Calculated properties

tetragonal AsCu5Mn in P4/mmm, no. 123, external pressure of 20 GPa / PBEsol+SOC / density of states within about 0.2 eV of the Fermi level 0.533 states/eV per atom / largest spin moment on one atom 3.440 μB / largest orbital moment on one atom, in size 0.008 μB
monoclinic Cr2W5 in C2/m, no. 12 / DFT (PBEsol) / density of states within about 0.2 eV of the Fermi level 0.539 states/eV per atom
tetragonal Co7Cr in P4/mmm, no. 123, biaxially strained by +1.5% in the (001) plane / DFT (PBEsol) (remark: doubtful) / density of states within about 0.2 eV of the Fermi level 1.212 states/eV per atom / spin polarisation near the Fermi level -58.72 % / largest spin moment on one atom 1.704 μB / energy relative to the unstrained cell 4.091 meV/atom / mean in-plane stress, positive in tension 4.136 GPa
CrFeCo4Al2 in R-3m / r²SCAN+rVV10 / density of states within about 0.2 eV of the Fermi level 0.483 states/eV per atom / spin polarisation near the Fermi level 52.77 % / largest spin moment on one atom 2.923 μB
Ti5Cd2 in C2/m, on the lattice of Ti5In2 / r2SCAN meta-GGA / density of states within about 0.2 eV of the Fermi level 1.251 states/eV per atom
monoclinic GePdSe4 in P2/m, no. 10, +3% biaxial strain in (100), no Poisson relaxation / r²SCAN+rVV10 / density of states within about 0.2 eV of the Fermi level 0.146 states/eV per atom
rhombohedral CrHf2Mn3 in R-3m, no. 166 / DFT (PBEsol) / density of states within about 0.2 eV of the Fermi level 0.976 states/eV per atom / spin polarisation near the Fermi level 34.80 % / largest spin moment on one atom 0.853 μB
cubic Pd3V in Pm-3m, no. 221, ε_[001] = +1.5%, uniaxial / DFT (PBEsol) / density of states within about 0.2 eV of the Fermi level 1.164 states/eV per atom / spin polarisation near the Fermi level 88.50 % / largest spin moment on one atom 1.314 μB / energy relative to the unstrained cell 1.778 meV/atom / uniaxial stress, positive in tension 2.695 GPa
hexagonal HfO6SrTi2 in P-6m2, no. 187 / DFT (PBEsol) / density of states within about 0.2 eV of the Fermi level 0.792 states/eV per atom / spin polarisation near the Fermi level 86.78 % / largest spin moment on one atom 0.782 μB
trigonal C4SiTa2Ti in P3m1, no. 156 / DFT (PBEsol) / density of states within about 0.2 eV of the Fermi level 0.455 states/eV per atom / shear modulus (Hill average) 61.05 GPa / Young's modulus (Hill average) 166.2 GPa / elastic constant C11 308.9 GPa / elastic constant C12 136.7 GPa / elastic constant C13 171.5 GPa
tetragonal Pd6Si in P4/mmm, no. 123, external pressure of 2 GPa / WC / density of states within about 0.2 eV of the Fermi level 0.606 states/eV per atom
La2NiSnO6 in P4/mmm / DFT (PBEsol) / density of states within about 0.2 eV of the Fermi level 0.155 states/eV per atom / spin polarisation near the Fermi level 8.51 %